First-principles data

A Ga atom (bonded to 5 O; 3.82 Å from the defect) at an O vacancy (charge +2; the missing O was bonded to 2 In, 1 Ga and 1 Zn; nearest metals Ga at 2.2 Å, Zn at 2.4 Å, In at 2.4 Å, In at 3.0 Å and Zn at 3.4 Å) in amorphous InGaZnO4 was studied in r2SCAN meta-GGA (remark: not checked against measurements; a learned potential made the glass; without the cell's charged background, about 0.2 eV higher per unit of positive charge; with the core hole its sign may differ), where its initial-state chemical shift of the Ga 1s binding energy from its mean in the defect-free film equals 0.14 eV and its initial-state ΔBE(Ga 1s) vs. the same atom without the defect equals 0.07 eV.